Simulation summary

Crystal & Space group & Case & Functional & Remark & Result \\
\hline
transformation of surface-bound Ta(NH2)F5 into surface-bound Ta(HF)(NH)F4 on the nitrogen-terminated (10-11) face of epsilon-TaN & - & - & r²SCAN+rVV10//rev-vdW-DF2 & the same calculation in rev-vdW-DF2 missed its lab check; a bond is so stretched that an adsorbate may be little more than its pieces; the barrier may be far too high, as the path may not begin at the reactant's lowest pose; only an estimate, as no saddle converged & activation barrier from the adsorbed reactant 1.44 eV \\
gas-phase electron-impact dissociative ionization e + CCl3Br → CCl2Br⁺ + Cl + 2e & - & - & ωB97M-V//ωB97X-D3(BJ) & - & thermochemical threshold energy at 0 K 10.84 eV \\
W(110) (clean surface) & - & MoF6 adsorbed on a full inhibitor layer of butanethiol (bound by BuSH → C4H9* + S* + ½ H2; 2.7 per nm²), lateral cell area: 1.48 nm² & r²SCAN+rVV10 & not checked against measurements; the inhibitors move aside, over an unknown barrier & molecular adsorption energy (negative if bound) -2.29 eV \\
single K atom on freestanding 1H-MoS2 monolayer with two adjacent S vacancies in the top S layer & - & - & rev-vdW-DF2 on r²SCAN+rVV10 geometries & the same calculation in r2SCAN+rVV10 missed its lab check & binding energy (at its deepest site, against the free atom, positive if bound) 2.70 eV; energy relative to the free atom (at the transition state for passing through) 6.48 eV; energy relative to an adatom on the pristine sheet (at its deepest site) -1.09 eV; energy relative to an adatom on the pristine sheet (at the transition state for passing through) 8.09 eV \\
an isolated pair of neutral Al and Pt atoms & - & lowest electronic state found, classical scattering by the repulsive part of the potential, by centre-of-mass energy & scalar-relativistic LDA & not checked against measurements & momentum-transfer cross section (at 100 eV) 3.83 Å²; momentum-transfer cross section (at 300 eV) 2.40 Å²; momentum-transfer cross section (at 1000 eV) 1.26 Å²; momentum-transfer cross section (at 3000 eV) 0.635 Å² \\
heavily germanium-doped 3C-SiC (F-43m) with 1.56% carbon-site substitution (7.6×10²⁰ cm⁻³) & - & neutral dopants in a periodic supercell, undoped r2SCAN lattice parameters, without SOC & TASK on r²SCAN geometries & not checked against measurements & shift on doping of the lowest level into which the conduction band edge splits -0.120 eV; spectral weight of the lowest level into which the conduction band edge splits 33 %; shift on doping of the second-lowest level into which the conduction band edge splits 0.036 eV; spectral weight of the second-lowest level into which the conduction band edge splits 66 % \\
gas-phase electron-impact dissociative ionization e + SiH3SiH → Si(SiH3)⁺ + H + 2e & - & - & PBE0-D3(BJ)//ωB97X-D3(BJ) & not checked against measurements & thermochemical threshold energy at 0 K 10.81 eV \\
polar orthorhombic HfO2 & #29 & C at the O position neighboring H at an interstitial site, minimum-energy configuration at every charge state & DD-r²SCAN & not checked against measurements & relaxation volume (charge +1, Fermi level at the valence band top) 6.2 Å³; relaxation volume (charge +1, Fermi level at the conduction band bottom) 8.1 Å³; slope of the formation energy with tensile biaxial strain in the (001) plane (charge +1, Fermi level at the valence band top) -91 meV/%; slope of the formation energy with tensile strain under uniaxial stress along [100] (charge +1, Fermi level at the valence band top) 14 meV/% \\
reaction NbH3Cp2* + H* → NbH3(Cp)* + CpH* on Si-terminated NbSi2(10-12) & - & - & harmonic transition-state theory on RPBE//rev-vdW-DF2 & the surface itself rearranges; the saddle is only one stage's, and another may be higher; the barrier may be far too high, as the path may not begin at the reactant's lowest pose; DFT didn't follow the whole path & log10 of the backward rate constant in s⁻¹ (300 °C, per site at unit coverages) -11.7 \\
bare NiAl(110) & - & surface Al atom (bonded to 6 Ni and 2 Al, and to 2 O of the adsorbate; 0.3 Å above the adsorbate-free surface's top heavy atom) beside reacted O3 (split into 3 × O (on Al and Ni)), coverage 1.08 per nm² & r²SCAN ΔSCF on r²SCAN+rVV10 geometries & its lab check passed, but had no case like this; its calibration, in a metal, may not carry over; other products may be lower & core-level Al 2p3/2 binding energy (from the Fermi level, calibrated to one measured line) 73.06 eV \\
Cu & #225 & freestanding NW (wire axis ∥ [100], D = 0.92 nm), 21-atom repeat unit, axial transport at 300 K & RPBE on rescaled r²SCAN geometries & not checked against measurements & ballistic conductance 10.1 G₀; ballistic conductance per cross-sectional area 1.10 ×10¹⁵ S/m²; ratio to the bulk's ballistic conductance per area 1.05; ratio to the bulk's conductivity (at the same constant relaxation time) 0.876 \\
disordered RuO2 layer on Ru(0001), with 3.8 OH per nm² (a model of ruthenium's native oxide) & - & reaction O-H* + MoOCl4 → O-MoOCl3* + HCl, 1.57 nm² cell & r²SCAN+rVV10 & its electronic state is in doubt; one patch of a glass that a learned potential made; other bonds change too & Bader charge of the reacting O atom at the transition state -0.99 e; Bader charge of the reacting H atom at the transition state 0.50 e; Bader charge of the reacting Mo atom at the transition state 2.34 e; Bader charge of the reacting Cl atom at the transition state -0.50 e \\